Calculated properties

| Compound | Space group | Case | Theory | Remark | Result |
|---|---|---|---|---|---|
| Al2Ti | Cmmm | with the a axis shorter than b | PBEsol + Boltzmann transport | the same calculation in r2SCAN missed its lab check | electron-phonon resistivity at 373 K along [100] 17.9 μΩ cm; ρph along the b axis at 373 K 25.4 μΩ cm; ρc(373 K), phonon-limited 31.5 μΩ cm; ρph,avg at 373 K (average over directions) 23.6 μΩ cm |
| D023 Al3Zr | I4/mmm | D0₂₃ structure | RPBE + Boltzmann transport | the same calculation in r2SCAN missed its lab check | electron-phonon resistivity at 373 K along [100] 11.9 μΩ cm; ρc(373 K), phonon-limited 24.3 μΩ cm; ρph,avg at 373 K (average over directions) 14.4 μΩ cm |
| Pd5ZnP | P4/mmm | - | r²SCAN + Boltzmann transport | this method missed its lab check | electron-phonon resistivity at 373 K along [100] 16.7 μΩ cm; ρc(373 K), phonon-limited 13.7 μΩ cm; ρph,avg at 373 K (average over directions) 15.6 μΩ cm |
| Ta2N | P-3m1 | - | PBEsol + Boltzmann transport | the same calculation in r2SCAN missed its lab check | electron-phonon resistivity at 373 K along [100] 22.5 μΩ cm; ρc(373 K), phonon-limited 14.1 μΩ cm; ρph,avg at 373 K (average over directions) 18.8 μΩ cm |
| LuCd2 | P6/mmm | - | RPBE + Boltzmann transport | the same calculation in r2SCAN missed its lab check; the phonons aren't converged; the lattice has imaginary phonons at 295 K in one or more functionals | electron-phonon resistivity at 373 K along [100] 22.9 μΩ cm; ρc(373 K), phonon-limited 18.0 μΩ cm; ρph,avg at 373 K (average over directions) 21.0 μΩ cm |
| D022 Al3Hf | - | D0₂₂ phase | RPBE + Boltzmann transport | the same calculation in r2SCAN missed its lab check | electron-phonon resistivity at 373 K along [100] 13.5 μΩ cm; ρc(373 K), phonon-limited 14.6 μΩ cm; ρph,avg at 373 K (average over directions) 13.8 μΩ cm |
| δ-Ni3Sb | - | with b the longer of the a and b axes | r²SCAN+SOC + Boltzmann transport | the same calculation in r2SCAN missed its lab check | electron-phonon resistivity at 373 K along [100] 11.7 μΩ cm; ρph along the b axis at 373 K 20.2 μΩ cm; ρc(373 K), phonon-limited 15.3 μΩ cm; ρph,avg at 373 K (average over directions) 15.0 μΩ cm |
| LaPt | Cmcm | - | r²SCAN + Boltzmann transport | this method missed its lab check | electron-phonon resistivity at 373 K along [100] 24.9 μΩ cm; ρph along the b axis at 373 K 32.4 μΩ cm; ρc(373 K), phonon-limited 17.8 μΩ cm; ρph,avg at 373 K (average over directions) 23.6 μΩ cm |
| hexagonal ReB2 | - | - | PBEsol + Boltzmann transport | the same calculation in r2SCAN missed its lab check | electron-phonon resistivity at 373 K along [100] 16.0 μΩ cm; ρc(373 K), phonon-limited 3.90 μΩ cm; ρph,avg at 373 K (average over directions) 7.87 μΩ cm |
| hcp Mg | P63/mmc | - | r²SCAN + Boltzmann transport | - | electron-phonon resistivity at 373 K along [100] 5.56 μΩ cm; ρc(373 K), phonon-limited 4.69 μΩ cm; ρph,avg at 373 K (average over directions) 5.24 μΩ cm |
| YAu2 | I4/mmm | - | RPBE + Boltzmann transport | the same calculation in r2SCAN missed its lab check | electron-phonon resistivity at 373 K along [100] 16.7 μΩ cm; ρc(373 K), phonon-limited 12.2 μΩ cm; ρph,avg at 373 K (average over directions) 14.9 μΩ cm |
| MgNiGe | Pnma | - | RPBE + Boltzmann transport | the same calculation in r2SCAN missed its lab check | electron-phonon resistivity at 373 K along [100] 42.6 μΩ cm; ρph along the b axis at 373 K 18.1 μΩ cm; ρc(373 K), phonon-limited 24.8 μΩ cm; ρph,avg at 373 K (average over directions) 25.2 μΩ cm |
| Mo3B2 | P4/mbm | - | PBEsol + Boltzmann transport | the same calculation in r2SCAN missed its lab check | electron-phonon resistivity at 373 K along [100] 23.2 μΩ cm; ρc(373 K), phonon-limited 37.6 μΩ cm; ρph,avg at 373 K (average over directions) 26.6 μΩ cm |
| C14 ReBe2 | - | - | r²SCAN+SOC + Boltzmann transport | the same calculation in r2SCAN missed its lab check | electron-phonon resistivity at 373 K along [100] 25.2 μΩ cm; ρc(373 K), phonon-limited 17.8 μΩ cm; ρph,avg at 373 K (average over directions) 22.1 μΩ cm |
| ZrNi2Si2 | I4/mmm | - | r²SCAN+SOC + Boltzmann transport | the same calculation in r2SCAN missed its lab check | electron-phonon resistivity at 373 K along [100] 20.8 μΩ cm; ρc(373 K), phonon-limited 11.3 μΩ cm; ρph,avg at 373 K (average over directions) 16.2 μΩ cm |
| YIr2Si2 | I4/mmm | - | RPBE + Boltzmann transport | the same calculation in r2SCAN missed its lab check | electron-phonon resistivity at 373 K along [100] 34.9 μΩ cm; ρc(373 K), phonon-limited 15.5 μΩ cm; ρph,avg at 373 K (average over directions) 24.6 μΩ cm |
| NbRh3 | P6_3/mmc | - | RPBE + Boltzmann transport | the same calculation in r2SCAN missed its lab check | electron-phonon resistivity at 373 K along [100] 16.1 μΩ cm; ρc(373 K), phonon-limited 14.6 μΩ cm; ρph,avg at 373 K (average over directions) 15.6 μΩ cm |
| LiIr | P-6m2 | - | r²SCAN+SOC + Boltzmann transport | the same calculation in r2SCAN missed its lab check | electron-phonon resistivity at 373 K along [100] 13.5 μΩ cm; ρc(373 K), phonon-limited 1440 μΩ cm; ρph,avg at 373 K (average over directions) 20.1 μΩ cm |
| Ni5Al3 | Cmmm | with the a axis shorter than b | PBEsol + Boltzmann transport | the same calculation in r2SCAN missed its lab check | electron-phonon resistivity at 373 K along [100] 15.0 μΩ cm; ρph along the b axis at 373 K 23.6 μΩ cm; ρc(373 K), phonon-limited 14.6 μΩ cm; ρph,avg at 373 K (average over directions) 16.9 μΩ cm |
| Ta2AlC MAX phase | P63/mmc | - | PBEsol + Boltzmann transport | the same calculation in r2SCAN missed its lab check | electron-phonon resistivity at 373 K along [100] 12.8 μΩ cm; ρc(373 K), phonon-limited 62.9 μΩ cm; ρph,avg at 373 K (average over directions) 17.5 μΩ cm |
| Ru2B3 | P63/mmc | - | r²SCAN + Boltzmann transport | this method missed its lab check | electron-phonon resistivity at 373 K along [100] 5.86 μΩ cm; ρc(373 K), phonon-limited 11.6 μΩ cm; ρph,avg at 373 K (average over directions) 7.02 μΩ cm |
| CaAg2Ge2 | I4/mmm | - | r²SCAN+SOC + Boltzmann transport | the same calculation in r2SCAN missed its lab check | electron-phonon resistivity at 373 K along [100] 18.1 μΩ cm; ρc(373 K), phonon-limited 10.7 μΩ cm; ρph,avg at 373 K (average over directions) 14.7 μΩ cm |
| ThCr2Si2-type ScCo2Si2 | - | - | RPBE + Boltzmann transport | the same calculation in r2SCAN missed its lab check | electron-phonon resistivity at 373 K along [100] 31.1 μΩ cm; ρc(373 K), phonon-limited 14.7 μΩ cm; ρph,avg at 373 K (average over directions) 22.7 μΩ cm |
| ScOs2 | P6_3/mmc | - | RPBE + Boltzmann transport | the same calculation in r2SCAN missed its lab check; the mean free path is too short for Boltzmann transport to be reliable | electron-phonon resistivity at 373 K along [100] 134 μΩ cm; ρc(373 K), phonon-limited 46.3 μΩ cm; ρph,avg at 373 K (average over directions) 82.0 μΩ cm |